Calculated properties

Pd adatom defect in free-standing monolayer InSe / r2SCAN+rVV10 (remark: not checked against measurements) / zero-charge defect formation energy, bulk fcc palladium reservoir: 1.28 eV